Simulation summary

1. Bi₂O₅Te in Aem2, No. 39: r2SCAN+rVV10 heat of formation -1.33 eV per atom